Q: What does r²SCAN give for Nb$_{3}$Si (niobium silicide) (I$\bar{4}$)?
A: The degree of elongation of the equilibrium particle shape is 1.02, the flatness of the equilibrium crystal shape is 1, the dominant facet family's share of the equilibrium crystal shape (ECS) area is 16 %, the weighted surface energy γ̄ (Wulff shape) is 2.42 J m-2, the formation energy ΔE$_{f}$ for a 5 nm crystallite is -0.129 eV per atom and the equilibrium morphology sphericity is 0.98.

Task: estimate the r²SCAN result for Sc$_{4}$In$_{2}$O$_{9}$ (scandium indium oxide) (P$\bar{3}$c1).
Answer: degree of elongation of the equilibrium particle shape 1, flatness of the equilibrium crystal shape 1.01, dominant facet family's share of the equilibrium crystal shape (ECS) area 56 %, weighted surface energy γ̄ (Wulff shape) 1.44 J m-2, formation energy ΔE$_{f}$ for a 5 nm crystallite -3.003 eV per atom and equilibrium morphology sphericity 0.93